BeCdSn<sub>2</sub>P<sub>4</sub> (space group I-4, #82) by DFT-r2SCAN → electron band mass 0.27 m_0
Fr<sub>2</sub>SiP<sub>2</sub> (space group Ibam, #72) by r2SCAN+rVV10 → electron band mass 0.50 m_0
KNaV2O6 (space group C2/c) by DFT-r2SCAN → electron band mass 15.00 m_0
K<sub>3</sub>Li<sub>2</sub>PdF<sub>9</sub> (space group P-3m1, #164) by DFT-r2SCAN → electron band mass 4.40 m_0
Sn<sub>2</sub>SeBrCl (space group P2/c, #13) by r2SCAN+rVV10 → electron band mass 0.35 m_0
CaScH5 (space group C2/c) by DFT-r2SCAN → electron band mass 1.70 m_0
C<sub>8</sub>H<sub>8</sub>Cl<sub>2</sub>CuN<sub>4</sub>O<sub>8</sub> (space group C2/c, #15) by r2SCAN+rVV10 → electron band mass 45.00 m_0
YInSnCl<sub>6</sub> (space group P312, #149) by r2SCAN+rVV10 → electron band mass 1.90 m_0
Rb2K2BeP2 (space group R-3m) by r2SCAN+rVV10 → electron band mass 0.33 m_0
Ac<sub>2</sub>AuP<sub>2</sub>O (space group C2/m, #12) by DFT-r2SCAN → electron band mass 0.28 m_0
Rb<sub>2</sub>CrCl<sub>5</sub>·H<sub>2</sub>O (space group Pnma, #62) by r2SCAN+U → electron band mass 6.10 m_0
Na8Si7O18 (space group R-3m) by DFT-r2SCAN → electron band mass 0.47 m_0